First-principles data

*CH2NCH → *CHNCH + *H over Ir(111) | rev-vdW-DF2 (remark: not checked against measurements) | ΔrE for separately adsorbed species: 0.29 eV
*MoOI → *MoO + *I over Mo(111) | r2SCAN+rVV10//rev-vdW-DF2 (remark: this method puts whole depositions too far uphill) | ΔrE for separately adsorbed species: -0.07 eV